Computed values

| crystal | symmetry | system | measured | functional | result |
|---|---|---|---|---|---|
| Sr2IrRuFe2Sn4 | C222 | - | - | PBEsol | density 8.087 g/cm³; mean distance to the nearest neighbour 2.738 Å; lattice constant a 6.095 Å; lattice constant b 11.64 Å; lattice constant c 6.106 Å; mean distance from the Sn site to its 4 nearest neighbours 2.583 Å |
| BAl3P3As | Pm | - | - | HSE06 | density 2.885 g/cm³; mean distance to the nearest neighbour 2.197 Å; lattice constant a 6.197 Å; lattice constant b 3.702 Å; lattice constant c 6.514 Å; β of the conventional cell 90.02 ° |
| KTlSi | P-6m2 | - | - | r2SCAN | density 4.678 g/cm³; mean distance to the nearest neighbour 2.996 Å; lattice constant a 4.517 Å; lattice constant c 5.456 Å; mean distance from the Tl site to its 3 nearest neighbours 2.608 Å |
| KVBr5Cl | Imm2 | - | - | r2SCAN | density 3.388 g/cm³; mean distance to the nearest neighbour 2.528 Å; lattice constant a 7.367 Å; lattice constant b 8.570 Å; lattice constant c 8.150 Å; mean distance from Cl to its nearest neighbour 2.259 Å |
| BaMg2As2 | Fddd | - | - | r2SCAN | density 4.072 g/cm³; mean distance to the nearest neighbour 2.748 Å; lattice constant a 8.700 Å; lattice constant b 11.04 Å; lattice constant c 11.40 Å; mean distance from the As site to its 4 nearest neighbours 2.652 Å |
| In2P3N5 | I-4m2 | at p = 2 GPa | - | r2SCAN | density 5.235 g/cm³; mean distance to the nearest neighbour 1.991 Å; mean distance from the P site to its 4 nearest neighbours 1.946 Å |
| Zr4SSe7 | P3m1 | - | - | r2SCAN+D3(BJ) | density 5.223 g/cm³; mean distance to the nearest neighbour 2.668 Å; lattice constant a 3.771 Å; lattice constant c 24.52 Å; mean distance from the Zr site to its 6 nearest neighbours 2.673 Å |
| BaC2 (barium carbide) | C2/c | - | BaC2 (I4/mmm): density = 3.9 g/cm³ (X-ray density) | HSE06 | density 3.823 g/cm³; mean distance to the nearest neighbour 1.823 Å; lattice constant a 7.743 Å; lattice constant b 4.615 Å; lattice constant c 8.494 Å; β of the conventional cell 112.5 ° |
| Nb2S5 | C2/c | - | - | r2SCAN | density 3.990 g/cm³; mean distance to the nearest neighbour 2.299 Å; lattice constant a 14.54 Å; lattice constant b 5.871 Å; lattice constant c 7.032 Å; β of the conventional cell 106.3 ° |
| ReCoB2 | Amm2 | - | - | r2SCAN | density 12.43 g/cm³; mean distance to the nearest neighbour 1.998 Å; lattice constant a 3.006 Å; lattice constant b 3.007 Å; lattice constant c 7.884 Å; mean distance from the Co site to its 6 nearest neighbours 2.152 Å |
| LiAgB2O4 | I-4 | - | - | HSE06 | density 4.911 g/cm³; mean distance to the nearest neighbour 1.675 Å; lattice constant a 4.499 Å; lattice constant c 6.697 Å; mean distance from the O site to its 2 nearest neighbours 1.493 Å |
| Pb6S2TeSe3 | Cm | - | - | HSE06 | density 7.918 g/cm³; mean distance to the nearest neighbour 3.033 Å; lattice constant a 22.63 Å; lattice constant b 4.355 Å; lattice constant c 7.543 Å; β of the conventional cell 109.4 ° |
| HfZrSn2Se4Te4 | C2/m | - | - | r2SCAN+D3(BJ) | density 6.505 g/cm³; mean distance to the nearest neighbour 2.802 Å; lattice constant a 26.75 Å; lattice constant b 3.896 Å; lattice constant c 6.751 Å; β of the conventional cell 104.6 ° |
| Pd2Si3 | P63/mmc | - | - | r2SCAN | density 6.266 g/cm³; mean distance to the nearest neighbour 2.462 Å; lattice constant a 3.858 Å; lattice constant c 12.22 Å; mean distance from the Pd site to its 8 nearest neighbours 2.528 Å |
| Ca2SnSe4 | Pbam | - | - | HSE06 | density 4.655 g/cm³; mean distance to the nearest neighbour 2.757 Å; lattice constant a 7.449 Å; lattice constant b 11.89 Å; lattice constant c 4.146 Å; mean distance from Se to its 5 nearest neighbours 2.947 Å |
| Hf2GaC | R-3m | - | - | r2SCAN | density 11.30 g/cm³; mean distance to the nearest neighbour 2.429 Å; lattice constant a 3.278 Å; lattice constant c 20.80 Å; mean distance from the Hf site to its 3 nearest neighbours 2.268 Å |
| MgPtSi | P4/nmm | - | - | PBEsol | density 8.095 g/cm³; mean distance to the nearest neighbour 2.553 Å; lattice constant a 4.063 Å; lattice constant c 6.151 Å; mean distance from the Pt site to its 4 nearest neighbours 2.496 Å |
| Sr5MgO6 | C2/m | - | - | r2SCAN | density 4.860 g/cm³; mean distance to the nearest neighbour 2.420 Å; lattice constant a 6.165 Å; lattice constant b 10.70 Å; lattice constant c 6.138 Å; β of the conventional cell 109.5 ° |
| SrHgF4 | P4/mmm | (1,1) superlattice | - | HSE06 | density 6.541 g/cm³; mean distance to the nearest neighbour 2.451 Å; lattice constant a 4.031 Å; lattice constant c 5.689 Å; mean distance from Sr to its 8 nearest neighbours 2.491 Å; mean distance from Hg to its 8 nearest neighbours 2.443 Å |
| InGaSb | P63/mmc | - | - | r2SCAN | density 6.954 g/cm³; mean distance to the nearest neighbour 3.044 Å; lattice constant a 5.147 Å; lattice constant c 6.377 Å; mean distance from In to its 11 nearest neighbours 3.339 Å; mean distance from Ga to its 11 nearest neighbours 3.229 Å |
| TaCu | Pnma | - | - | r2SCAN | density 13.62 g/cm³; mean distance to the nearest neighbour 2.596 Å; lattice constant a 5.371 Å; lattice constant b 4.209 Å; lattice constant c 5.273 Å; mean distance from the Cu site to its 12 nearest neighbours 2.765 Å |
| HfRuCoZn | F-43m | - | - | PBEsol | density 11.96 g/cm³; mean distance to the nearest neighbour 2.631 Å; lattice constant a 6.076 Å; mean distance from the Zn site to its 8 nearest neighbours 2.631 Å |
| NiAl2 | Immm | - | - | r2SCAN | density 4.372 g/cm³; mean distance to the nearest neighbour 2.470 Å; lattice constant a 3.115 Å; lattice constant b 4.224 Å; lattice constant c 6.503 Å; mean distance from the Al site to its 6 nearest neighbours 2.549 Å |
| Ag2HgGeSe4 | I-42m | - | - | HSE06 | density 7.218 g/cm³; mean distance to the nearest neighbour 2.582 Å; lattice constant a 7.437 Å; lattice constant c 6.695 Å; mean distance from the Ag site to its 14 nearest neighbours 3.374 Å |
| MoWO5 | I4mm | - | - | PBEsol | density 4.867 g/cm³; mean distance to the nearest neighbour 1.864 Å; lattice constant a 5.212 Å; lattice constant c 9.036 Å; mean distance from the Mo site to its 5 nearest neighbours 1.888 Å |
| Sb4S2TeSe3 | Pm | - | - | r2SCAN+D3(BJ) | density 5.537 g/cm³; mean distance to the nearest neighbour 2.695 Å; lattice constant a 7.102 Å; lattice constant b 4.020 Å; lattice constant c 9.897 Å; β of the conventional cell 103.6 ° |
| AgCuZnPbTe4 | I-4 | - | - | r2SCAN | density 6.350 g/cm³; mean distance to the nearest neighbour 2.648 Å; lattice constant a 6.331 Å; lattice constant c 12.45 Å; mean distance from the Pb site to its 4 nearest neighbours 2.942 Å |
| Hf2SiN | P63/mmc | - | - | r2SCAN | density 11.23 g/cm³; mean distance to the nearest neighbour 2.375 Å; lattice constant a 3.201 Å; lattice constant c 13.29 Å; mean distance from the Si site to its 6 nearest neighbours 2.754 Å |
| TiNb5 | C2/m | - | - | r2SCAN | density 7.941 g/cm³; mean distance to the nearest neighbour 2.807 Å; lattice constant a 9.862 Å; lattice constant b 4.633 Å; lattice constant c 5.789 Å; β of the conventional cell 125.9 ° |
| HfSnO4 | Pmn21 | - | - | PBEsol | density 9.803 g/cm³; mean distance to the nearest neighbour 2.102 Å; lattice constant a 3.353 Å; lattice constant b 5.544 Å; lattice constant c 6.583 Å; mean distance from the Sn site to its 9 nearest neighbours 2.350 Å |
| Hg3Zn3S4Te2 | Cm | - | - | r2SCAN | density 6.384 g/cm³; mean distance to the nearest neighbour 2.453 Å; lattice constant a 15.32 Å; lattice constant b 4.182 Å; lattice constant c 9.958 Å; β of the conventional cell 105.6 ° |
| Fr2Li3Br5 | C2/m | - | - | r2SCAN | density 4.419 g/cm³; mean distance to the nearest neighbour 2.773 Å; lattice constant a 16.08 Å; lattice constant b 4.386 Å; lattice constant c 10.15 Å; β of the conventional cell 114.6 ° |